DFT results

With transition-state theory on r2SCAN+rVV10, we obtain for the reaction O-[C3H9Si]* + Ru(EtCp)2 → O-Ru(EtCp)* + [C3H9Si]EtCp (Ru(EtCp)2 = bis(ethylcyclopentadienyl)ruthenium) at a full inhibitor layer of (dimethylamino)trimethylsilane (bound by SiMe3(NMe2) + H* → SiC3H9* + C2H7N; 2.8 per nm²) on a-SiO2 with a surface OH coverage of 4.1 per nm² (1.45 nm² cell, gas at 10 Pa) (remark: not checked against measurements; from a constrained structure, not a true saddle; one patch of a glass that a learned potential made; the final products' energy is unknown; the slab has a lower form; with estimated vibrations) a log10 of the net rate per site in s⁻¹ at 150 °C, for this reaction in the absence of competing ones of -54.6, a log10 of the net rate per site in s⁻¹ at 250 °C, for this reaction in the absence of competing ones of -44.8 and a log10 of the net rate per site in s⁻¹ at 350 °C, for this reaction in the absence of competing ones of -38.1.
With transition-state theory on optB88-vdW//r2SCAN+rVV10, we obtain for the reaction AlMe3 → AlMe2* + Me* (AlMe3 = trimethylaluminium) at a full inhibitor layer of bis(dimethylamino)dimethylsilane (bound by SiMe2(NMe2)2 → SiC4H12N* + C2H6N*; 1.3 per nm²) on bare W(110) (1.48 nm² cell, gas at 10 Pa) (remark: not checked against measurements; from a constrained structure, not a true saddle; the product can fall back, so it assumes a further step that takes 1 s; the top may be a constrained point on the way into the layer; with estimated vibrations) a log10 of the net rate per site in s⁻¹ at 150 °C, for this reaction in the absence of competing ones of -10.3, a log10 of the net rate per site in s⁻¹ at 250 °C, for this reaction in the absence of competing ones of -11.2 and a log10 of the net rate per site in s⁻¹ at 350 °C, for this reaction in the absence of competing ones of -11.8.
With transition-state theory on r2SCAN+rVV10, we obtain for the reaction SiMe3(NHSiMe3) → hmds* + H* (by N-H scission; SiMe3(NHSiMe3) = hexamethyldisilazane) on bare Ru(0001) (1.01 nm² cell, gas at 10 Pa) (remark: this method missed its lab check on sticking probabilities; assumes that the H is carried off; with estimated vibrations) a log10 of the net rate per site in s⁻¹ at 150 °C, for this reaction in the absence of competing ones of 0.4, a log10 of the net rate per site in s⁻¹ at 250 °C, for this reaction in the absence of competing ones of -0.2, a log10 of the net rate per site in s⁻¹ at 350 °C, for this reaction in the absence of competing ones of -0.6 and a log10 of the net rate per site in s⁻¹ at 450 °C, for this reaction in the absence of competing ones of -0.9.
With transition-state theory on rev-vdW-DF2//r2SCAN+rVV10, we obtain for the reaction O-H* + MoF6 → O-MoF5* + HF at a full inhibitor layer of bis(dimethylamino)dimethylsilane (bound by SiMe2(NMe2)2 + H* → SiC4H12N* + C2H7N; 1.8 per nm²), less one molecule per cell, on amorphous Al2O3 with 7.2 OH per nm² (1.11 nm² cell, gas at 10 Pa) (remark: not checked against measurements; one patch of a glass that a learned potential made; the slab has a lower form; with estimated vibrations) a log10 of the net rate per site in s⁻¹ at 250 °C, for this reaction in the absence of competing ones of 2.4, a log10 of the net rate per site in s⁻¹ at 400 °C, for this reaction in the absence of competing ones of 1.6 and a log10 of the net rate per site in s⁻¹ at 550 °C, for this reaction in the absence of competing ones of 1.2.
Calculations on the reaction MoO2Cl2 → MoOCl2* + O* at a full inhibitor layer of CF3COOH (bound by CF3COOH → C2OF3* + O* + ½ H2; 3.9 per nm²) on bare Mo(110) (1.54 nm² cell, gas at 10 Pa) with transition-state theory on rev-vdW-DF2//r2SCAN+rVV10 (remark: not checked against measurements; its electronic state is in doubt; the product can fall back, so it assumes a further step that takes 1 s; with estimated vibrations) yield a log10 of the net rate per site in s⁻¹ at 250 °C, for this reaction in the absence of competing ones of -3.7, a log10 of the net rate per site in s⁻¹ at 400 °C, for this reaction in the absence of competing ones of -6.1 and a log10 of the net rate per site in s⁻¹ at 550 °C, for this reaction in the absence of competing ones of -7.5.
Calculations on the reaction N-H* + Ru(dmpd)2 → N-Ru(dmpd)* + Hdmpd (Ru(dmpd)2 = bis(2,4-dimethylpentadienyl)ruthenium) on a-Si3N4 with an areal density of 4.3 per nm² for NH2 and 4.3 per nm² for NH (1.16 nm² cell, gas at 10 Pa) with transition-state theory on rev-vdW-DF2//r2SCAN+rVV10 (remark: this method missed its lab check on sticking probabilities; its edge-sharing tetrahedra may be unusually reactive; one patch of a glass that a learned potential made; the slab has a lower form) yield a log10 of the net rate per site in s⁻¹ at 150 °C, for this reaction in the absence of competing ones of -8.8, a log10 of the net rate per site in s⁻¹ at 250 °C, for this reaction in the absence of competing ones of -6.1, a log10 of the net rate per site in s⁻¹ at 350 °C, for this reaction in the absence of competing ones of -5.1 and a log10 of the net rate per site in s⁻¹ at 450 °C, for this reaction in the absence of competing ones of -4.6.
Calculations on the reaction [C5H7O2]* + RuO4 → [C5H7O2]O2RuO2* at a full inhibitor layer of acetylacetone (enol) (bound by Hacac → C5H7O2* + ½ H2; 3.4 per nm²) on bare TiN(100) (1.78 nm² cell, gas at 10 Pa) with transition-state theory on r2SCAN+rVV10 (remark: not checked against measurements; each molecule is taken to wait as the bound ion; its electronic state is in doubt; the adsorbed precursor is ionized, so this holds only at about one per cell; the product can fall back, so it assumes a further step that takes 1 s; with estimated vibrations) yield a log10 of the net rate per site in s⁻¹ at 150 °C, for this reaction in the absence of competing ones of -0.8, a log10 of the net rate per site in s⁻¹ at 250 °C, for this reaction in the absence of competing ones of 1.5 and a log10 of the net rate per site in s⁻¹ at 350 °C, for this reaction in the absence of competing ones of 1.5.
Calculations on the reaction Hf(NMe2)4 → HfC8H24N4(H)* (in which the surface's O-H bond parts, with what it took from the surface in brackets; Hf(NMe2)4 = tetrakis(dimethylamido)hafnium) at a full inhibitor layer of (dimethylamino)trimethylsilane (bound by SiMe3(NMe2) + H* → SiC3H9* + C2H7N; 2.5 per nm²) on a-HfO2 with a surface OH coverage of 6.7 per nm² (1.19 nm² cell, gas at 10 Pa) with transition-state theory on HSE06-D3(BJ)//r2SCAN+rVV10 (remark: not checked against measurements; a product has no bond to the surface, and might desorb; one patch of a glass that a learned potential made; the product can fall back, so it assumes a further step that takes 1 s; with estimated vibrations) yield a log10 of the net rate per site in s⁻¹ at 150 °C, for this reaction in the absence of competing ones of -13.1, a log10 of the net rate per site in s⁻¹ at 250 °C, for this reaction in the absence of competing ones of -14.6 and a log10 of the net rate per site in s⁻¹ at 350 °C, for this reaction in the absence of competing ones of -15.6.